Calculated properties

a-InGaZnO4 (low density, 4.75 g/cc), Ga atom (bonded to 3 O; to 4 O without the defect; 1.73 Å from the defect) at an O vacancy (charge 0; the missing O was bonded to 2 Ga and 1 Zn; nearest metals Zn at 1.3 Å, Ga at 1.6 Å, Ga at 1.7 Å, Ga at 3.5 Å and In at 3.8 Å) / LAK on r²SCAN geometries (remark: such values missed their lab check; a learned potential made the glass) / quadrupole coupling C_Q of ⁷¹Ga 14.0 MHz